Simulation summary

Cs4Ti3SiB4O16 in I-42m, no. 121 | r2SCAN | formation energy: -2.7 eV/atom